DFT results

crystal	space group	system	method	remark	result
Co2PtNi2	R-3m	-	EAM (force field)	-	bulk elastic modulus 176 GPa
BaIrRhP2 (100) surface	I-4m2	5.9 Å film	BLYP	doubtful: it includes the strain energy of another functional's geometry	specific surface energy 0.6 J m-2